According to r2SCAN meta-GGA, Rb3HgZn2F9 (space group P-3m1) has a theoretical direct band gap of 3.09 eV and a theoretical electronic band gap E_g with SOC included of 2.69 eV.
At the HSE06 hybrid DFT level, K2TlSbCl6 (space group R3) shows a theoretical direct band gap of 3.39 eV, a theoretical electronic band gap E_g with SOC included of 2.88 eV and a theoretical minimum vertical band gap in the presence of SOC of 2.91 eV.
According to HSE06 hybrid DFT, Sr2GaRhO5 (space group Cmc21) has a theoretical direct band gap of 3.07 eV and a theoretical electronic band gap E_g with SOC included of 3.04 eV.
At the HSE06 hybrid DFT level, RaHf(PO4)2 (space group C2/m) shows a theoretical direct band gap of 6.80 eV, a theoretical electronic band gap E_g with SOC included of 6.73 eV and a theoretical minimum vertical band gap in the presence of SOC of 6.78 eV.